With HSE06 hybrid DFT, we obtain for Zn adatom on a freestanding 2H-WSe2 monolayer (remark: not checked against measurements) a binding energy of the free neutral atom to the sheet (positive if bound) of 0.03 eV.